Calculated properties

With B3LYP-D4/C-PCM with no outer waters, we obtain for [Ti(C$_2$O$_4$)(OH)$_2$(H$_2$O)$_2$] in water (distorted octahedral, singlet, ligand bound by 2 carboxyl O; ligand, in any protonation state: oxalate) an O-H bond distance (most positive H) of 0.972 angstrom, a ZPE of 266.5 kJ/mol and a CN(Ti) of 6.
Calculations on Y- and F-doped o-HfO$_2$ (Pca2₁), Y on 6.25% of cation sites and F on 3.12% of anion sites (stress-free boundary conditions, one quasirandom Hf$_{30}$Y$_2$O$_{62}$F$_2$ simulation cell, whole-cell polarization switching that swaps polar and spacer layers) with HSE06 on r²SCAN+rVV10 geometries (remark: another path to the same state is lower) yield a theoretical band gap E$_g$ (at the transition state) of 6.57 eV.
With ωB97M-V/SMD//B3LYP-D4, we obtain for the aqueous GeH(GeH$_3$)$_2$-H + H$_2$F$_3$⁻ reaction (Ge–H scission in a cluster model of Ge) (3 extra explicit H2O, [etchant] = 1 M, direct route, no adduct) (remark: this method missed its lab check; the change with temperature is unreliable; ωB97M-V's barriers for Ge and SiGe are far above those from measured etch rates) a ΔG‡ at 80 °C (maximum rise in G from the reactants or any prior minimum) of 144.5 kJ/mol and a log10 k (Eyring, per bond, k in s⁻¹, 80 °C, 1 M etchant) of -8.5.
Calculations on model 2 of the a-SiO$_2$/a-InGaZnO$_4$ interface with a nearby oxygen vacancy (1.8 Å into the amorphous SiO2 from interface 1, total charge 0, reaction: Si-Si + HF → Si-F + H-Si) with HSE06 + transition-state theory with a kT/h prefactor (remark: one path at one site in one model; may include a change elsewhere in the stack; not checked against measurements) yield a log10(k$_{reverse}$ [s⁻¹]) at 125 °C, incl. ZPE of -34.4 and a log10(k$_{reverse}$ [s⁻¹]) at 400 °C, incl. ZPE of -14.9.
With HSE06 ΔSCF on r²SCAN geometries, we obtain for an In atom (with a share of the trapped electrons; neighbours O at 2.14, 2.21, 2.30 and 2.42 Å; nearest metal Zn at 2.61 Å; 4.13 Å from the defect) at an O vacancy holding one H (charge -1; as H on metal; the missing O was bonded to 1 Ga and 2 Zn; nearest metals Ga at 1.6 Å, Zn at 2.4 Å, Zn at 2.8 Å, Zn at 3.3 Å and Ga at 3.3 Å) in underdense amorphous InGaZnO$_4$ of density 5.53 g/cm³ (remark: not checked against measurements; a learned potential made the glass; metals trap two of the electrons, and in HSE06 such forms are almost never as stable as charge +1; without the cell's charged background, about 0.2 eV higher per unit of positive charge) an In 3d XPS binding energy shift vs. the mean over In atoms in the defect-free film of -0.01 eV.
Calculations on an O atom (bonded to 3 In and 1 Ga; 3.77 Å from the defect) at an O vacancy holding two H (charge +2; as one H on metal and a hydroxyl; the missing O was bonded to 3 In and 1 Ga; nearest metals Ga at 1.8 Å, In at 2.3 Å, In at 2.5 Å, In at 2.5 Å and Ga at 3.6 Å) in amorphous In-Ga-Zn oxide (In:Ga:Zn = 2:1:2) with r²SCAN (remark: such values missed their lab check; a learned potential made the glass; the sign means little, as η is near 1) yield a ¹⁷O quadrupole coupling constant (C_Q) of -2.43 MHz and an EFG tensor asymmetry of 0.94.
Calculations on P substituting for Si at the (211) twin boundary in C11b MoSi2 (one solute atom per 0.85 nm²) with r²SCAN (remark: not checked against measurements) yield an E$_{seg}$ at the most stable segregation site, relative to a substitutional site in bulk MoSi$_2$ (negative if bound) of -0.40 eV.
With transition-state theory on r²SCAN+rVV10, we obtain for TaCl5 adsorbed on a full inhibitor layer of aniline (bound by aniline → C6H6N* + ½ H2; 2.6 per nm²), less one molecule per cell, on bare Mo(110) (1.54 nm² cell) (remark: not checked against measurements; with estimated vibrations) an Arrhenius desorption activation energy of the intact molecule at 400 °C of 3.74 eV, a log10 of the pre-exponential factor for molecular desorption in s⁻¹ at 400 °C of 17.6, a log10 k$_{des}$ (k$_{des}$ in s⁻¹) for desorption of the intact molecule at 250 °C of -18.4, a log10 k$_{des}$ (k$_{des}$ in s⁻¹) for desorption of the intact molecule at 400 °C of -10.3 and a log10 k$_{des}$ (k$_{des}$ in s⁻¹) for desorption of the intact molecule at 550 °C of -5.3.
With RPBE + transition-state theory with r²SCAN vibrations, we obtain for Al8Mo3 [C2/m] (0.2 at.% excess Al, cell with β = 101°) (remark: the same calculation in r2SCAN missed its lab check on diffusion in compounds; a lower path may exist) an Arrhenius activation energy of the c-axis mass-transport diffusion coefficient of Mo (not the tracer coefficient) at 300 °C of 4.29 eV, a log10 of the mass-transport (non-tracer) diffusion coefficient of Mo along the c axis in cm²/s at 100 °C of -58.6, a log10 of the mass-transport (non-tracer) diffusion coefficient of Mo along the c axis in cm²/s at 300 °C of -38.4 and a log10 of the mass-transport (non-tracer) diffusion coefficient of Mo along the c axis in cm²/s at 400 °C of -32.8.
With PBE0-D3(BJ), we obtain for the gas-phase reaction Se(OiPr)2 → Se(OiPr) + OiPr (remark: not checked against measurements) a BDE at 298 K of 234.3 kJ/mol and an entropy change of the reaction at 298 K and 1 bar of 201 J/(mol K).
With one-shot HSE06 on r²SCAN+rVV10 orbitals and geometries, we obtain for a vacuum-separated Hf$_{0.5}$Zr$_{0.5}$O$_2$ (011) slab containing 8 cation planes and constructed from the non-centrosymmetric orthorhombic structure (space group Pca2_1) (polar axis c, Hf and Zr in alternate planes, with 1 × (O²⁻ added on the positive face and O²⁻ taken off on the negative face) per 37 Å² cell) (remark: not checked against measurements; it may have no barrier to the lower form; only metastable; the k-mesh can miss a band edge) an ionization potential of the positively poled surface of 7.66 eV, an IP on the negative side of the polarization of 6.20 eV, a depth of the conduction band minimum below the vacuum level of the positive polar face of 2.83 eV, a depth of the conduction band minimum below the vacuum level of the negative polar face of 1.37 eV and a theoretical band gap E$_g$ (counting any surface states) of 4.83 eV.
With transition-state theory on HSE06-D3(BJ)//r²SCAN+rVV10, we obtain for (cyclopentadienyl)tris(dimethylamido)hafnium adsorbed on amorphous MoO$_3$ surface bearing 4.1 OH groups per square nanometer, a model of the native oxide on Mo metal (1.46 nm² surface unit cell, gas-phase pressure of 10 Pa) (remark: not checked against measurements; an electron probably moves on adsorption; its electronic state is in doubt; one patch of a glass that a learned potential made) a lg θ$_{eq}$ for molecular adsorption at 250 °C, with no reactions considered of -3.5.
Calculations on a V_O+2H complex in a-InGaZnO (In:Ga:Zn = 1:3:2) (avg. over sites) with HSE06 (relaxed in HSE06) + transition-state theory with r²SCAN prefactors (remark: a learned potential made the glass; not checked against measurements) yield a log₁₀(k/s⁻¹), 2 M–H → M–H + hydroxyl via the lowest barrier, charge state 0, 100 °C of -4.8, a log₁₀(k/s⁻¹), 2 M–H → M–H + hydroxyl via the lowest barrier, charge state 0, 250 °C of 0.5 and a log₁₀(k/s⁻¹), 2 M–H → M–H + hydroxyl via the lowest barrier, charge state 0, 400 °C of 3.5.
Calculations on the reaction WOF4* + H* → WOF3* + HF* on Si-terminated tetragonal WSi2(112) with RPBE//rev-vdW-DF2 (remark: this method puts whole depositions too far uphill) yield a ΔE of reaction with adsorbates at infinite separation of 0.15 eV.
With ωB97M-V/SMD//B3LYP-D4, we obtain for the first transition state in the aqueous oxidation of the Ge-Si bond of Ge(OSiH3)3-SiH3 (a cluster model of SiGe under its native oxide) by H2O2 (3 further explicit waters, etchant at 1 mol/L, multistep oxidation; at this point: Si-O forms and H transfer) a Wiberg bond index of the Ge–Si bond to the leaving group of 0.84, an IAO charge on the central Ge atom of 1.23 e and an IAO charge q(Si) of the leaving atom of 0.59 e.
With transition-state theory on rev-vdW-DF2//r²SCAN+rVV10 (no better than guessing on published processes), we obtain for the initial uptake of tetraisopropoxohafnium after the inhibitor acetylacetone (enol) (100 Pa; a full layer wherever it stays) on bare copper(111) versus amorphous SiO$_2$, OH coverage 4.1 nm⁻² (precursor gas at 10 Pa) (remark: this method missed its lab check on sticking probabilities; first steps on ideal surfaces, not a film's selectivity; one patch of a glass that a learned potential made; the limits are for a further step that takes 1 s or no time; the slab has a lower form; this approach missed its lab check on selectivity) a minimum log10 ratio of the uptake rate on Cu(111) to that on SiO$_2$ at 150 °C of -2.8, a minimum log10 ratio of the uptake rate on Cu(111) to that on SiO$_2$ at 250 °C of -3.8, a minimum log10 ratio of the uptake rate on Cu(111) to that on SiO$_2$ at 350 °C of -4.3, an upper limit of log10(R_Cu(111)/R_SiO$_2$) for uptake at 150 °C of 0.0, an upper limit of log10(R_Cu(111)/R_SiO$_2$) for uptake at 250 °C of -0.7 and an upper limit of log10(R_Cu(111)/R_SiO$_2$) for uptake at 350 °C of -1.6.
With ωB97M(2)//PBE0-D3(BJ), we obtain for the gas-phase reaction SnMe(NMe2)3 + NH3 → Sn(NH2)(NMe2)3 + CH4 (remark: not checked against measurements) an enthalpy change of the reaction at 298 K of -21.0 kJ/mol.
Calculations on O on N's site in wurtzite AlN [P63mc] with r²SCAN yield a nearest-neighbour O–Al distance, charge state -1 of 1.75 angstrom and a distance of the O atom from the lattice site, charge -1 of 0.91 angstrom.
With optB88-vdW//r²SCAN+rVV10, we obtain for the reaction [C2H3O2]* + Ru(dmpd)2 → dmpd* + [C2H3O2]Ru(dmpd) (Ru(dmpd)2 = bis(2,4-dimethylpentadienyl)ruthenium) at a full inhibitor layer of acetic acid (bound by AcOH + OH* → C2H3O2* + H2O; 3.4 per nm²) on a-SiO$_2$ (4.1 OH/nm²) (lateral cell area: 1.45 nm²) (remark: not checked against measurements; one patch of a glass that a learned potential made; the by-product is still bonded; the slab has a lower form) an energy of reaction for forming the intermediate from isolated reactants (by-product not yet released) of -0.28 eV.
Calculations on a C atom (in C2H3O; bonded to 3 H and C) of reacted acetic acid (split into C2H3O (on Ta) and OH (on Ta)) on TaN(100) (cubic, clean, distorted) (adsorption density 0.65 nm⁻²) with PBEsol ΔSCF on r²SCAN+rVV10 geometries (remark: not checked against measurements; the thin slab distorts; the surface is metastable, as it has a lower form; the slab is probably too thin, so it may be 0.4 eV off; other products may be lower) yield a C 1s core-level shift relative to C bonded to 3 H and one C in gas-phase AcOH after adding the work function of the adsorbate-free surface of -3.14 eV.
Calculations on the electron-induced cleavage of a free PtBr(CO)$_2$ molecule into neutral PtBr(CO), the CO⁺ fragment ion and 2 outgoing electrons with r²SCAN-D4//ωB97X-D3(BJ) (remark: not checked against measurements) yield a thermochemical onset at 0 K of 15.31 eV.
With HSE, we obtain for interstitial O in amorphous In-Ga-Zn oxide (In:Ga:Zn = 5:1:6) (at a site where it rests at charge 0 as a peroxide ion, with O bonded to In at 2.17 Å, Zn at 2.21 Å, In at 2.55 Å, and O bonded to In at 2.13 Å, In at 2.38 Å, In at 2.41 Å) (remark: a learned potential made the glass; not checked against measurements, and a related check on crystals missed; one site in one model) a trap level E$_t$ − E$_v$ (0/−2) of 1.58 eV.
With transition-state theory on optB88-vdW//r²SCAN+rVV10, we obtain for butanethiol adsorbed on Ru(0001) at full monolayer H* coverage on fcc sites (lateral cell area: 1.01 nm²) (remark: not checked against measurements) an Arrhenius desorption activation energy of the intact molecule at 250 °C of 0.59 eV, a log10 k$_{des}$ (k$_{des}$ in s⁻¹) for desorption of the intact molecule at 150 °C of 9.9, a log10 k$_{des}$ (k$_{des}$ in s⁻¹) for desorption of the intact molecule at 250 °C of 11.2, a log10 k$_{des}$ (k$_{des}$ in s⁻¹) for desorption of the intact molecule at 350 °C of 12.1 and a log10 k$_{des}$ (k$_{des}$ in s⁻¹) for desorption of the intact molecule at 450 °C of 12.7.
With r²SCAN+rVV10, we obtain for a vacuum-separated HfO$_2$ (110) slab containing 8 cation planes and constructed from the non-centrosymmetric orthorhombic structure (space group Pca2_1) (polar axis ∥ c, double-sided HCl adsorption at 1 per 36 Å² per face) (remark: not checked against measurements) a bond length averaged over surface chlorine atoms attached to 1 cation of 2.41 angstrom, an average Bader charge q(Cl) at surface sites with 1 nearest-neighbour cation of -0.69 e, a mean cation–O bond length for 3-coordinate O at the surface of 2.09 angstrom, a mean Bader charge of 3-coordinate oxygen at the surface of -1.30 e, an average M–OH bond length for surface OH coordinated to 2 cations of 2.18 angstrom and an average net charge from Bader analysis of surface OH attached to 2 metal centers of -0.69 e.
With r²SCAN ΔSCF, we obtain for a molybdenum atom occupying a gallium lattice site (MoGa) in monoclinic Ga$_2$O$_3$ (charge +3, on the Ga site with 4 O at 1.84 to 1.87 Å, atom: Ga with 6 O at 1.88 to 2.34 Å, 3.6 Å from the defect) (remark: such values missed their lab check, which had only other elements) a Ga 2p core-level shift relative to the same site in the perfect crystal of 1.11 eV, a Ga 2p core-level binding energy shift relative to the average over Ga sites in the perfect crystal of 1.07 eV, an initial-state term of ΔE$_B$(Ga 2p) (defective minus perfect crystal, same site) of 1.15 eV and a final-state relaxation contribution to the Ga 2p BE shift from the perfect-lattice value at the same site of -0.04 eV.
With harmonic transition-state theory on r²SCAN+rVV10//rev-vdW-DF2, we obtain for the reaction SiF3I* → SiF2I* + F* on Ni/Si-terminated NiSi(111) (remark: the same calculation in rev-vdW-DF2 missed its lab check on barriers; only an estimate, as no saddle converged) a log10 k$_{fwd}$ (s⁻¹) at 200 °C of 8.7, a log10 k$_{fwd}$ (s⁻¹) at 300 °C of 9.2, a log10 k$_{fwd}$ (s⁻¹) at 400 °C of 9.6, a log10 of the reverse rate coefficient in s⁻¹ per surface site at 300 °C, for unit coverages of the reacting species of -3.2 and a log10 of the fraction of gas-phase collisions with the surface that lead to reaction at 300 °C of -3.5.
With HSE, we obtain for a fluorine atom occupying a sulfur lattice site (FS) in 3R-MoS$_2$ (lattice site of multiplicity 3 and Wyckoff letter a, bonded to 3 Mo, bond lengths averaging 2.40 Å) (remark: this method missed its lab check on levels) an E$_{ZPL}$ (electron capture, initial charge +1) of 0.84 eV, a lattice relaxation energy for electron capture by the +1 charge state of 0.29 eV, a ⟨ħω⟩ (e⁻ capture, initial q = +1) of 18 meV, a lower bound on the Huang–Rhys factor S for electron capture in charge state +1 of 16.7, a configuration-coordinate crossing-point barrier for electron capture by the +1 charge state of 0.25 eV and an emission peak energy for radiative electron capture in charge state +1 of 0.54 eV.
With GGA-PBEsol, we obtain for In1 Mg3 [R-3m] (r²SCAN geometry) a (ρ₀λ)_a, constant mean free path of 12.4 ×10⁻¹⁶ Ω m², a (ρ₀λ)_c, constant mean free path of 11.9 ×10⁻¹⁶ Ω m² and a ρλ (constant λ, from direction-averaged σ) of 12.2 ×10⁻¹⁶ Ω m².
With PBE0-D3(BJ) on r²SCAN+rVV10 geometries, we obtain for one N2 molecule in amorphous carbon-doped silicon oxide (SiCOH) with a methyl/Si molar ratio of one third (represented by Si$_{30}$C$_{10}$O$_{55}$H$_{30}$) (lowest-energy site in one cell, centered 2.81 Å from the nearest atom of the pristine glass, shortest contact N–H 2.88 Å) (remark: not checked against measurements; the glass is a bond-switching model) a solution energy (relative to the free gas, negative if bound) of -0.23 eV.
With HSE06 on r²SCAN+rVV10 geometries, we obtain for monoclinic (P21/c) Hf0.5Zr0.5O2 with La on 6.25% of the cation sites and Ta on 6.25% of the cation sites (clamped to the polar phase's (001) plane at 0% biaxial strain, in its own lowest orientation, one quasi-random Hf14Zr14La2Ta2O64 cell) (remark: not checked against measurements) a theoretical band gap E$_g$ (counting any defect levels) of 5.15 eV.
Calculations on the reaction InH(OH)$_2$(g) + e⁻ → In(OH)$_2$(g) + H⁻(g) with ωB97M-V//ωB97X-D3(BJ) (remark: not checked against measurements) yield a thermochemical onset at 0 K of 2.17 eV.
Calculations on randomly placed Cu vacancies in Al1 Cu1 [C2/m] (c = 3.0/100 per lattice site, or 6% relative to Cu sites only) with r²SCAN on PBEsol geometries yield an approximate Al share of the projected DOS at the Fermi level of 28 % and an approximate Cu share of the projected DOS at the Fermi level of 72 %.